First-principles data

SnHfS<sub>4</sub> (space group Cmmm) | GGA-PBEsol | electronic DOS in a window of about ±0.2 eV centered on the Fermi energy 0.077 states/eV per atom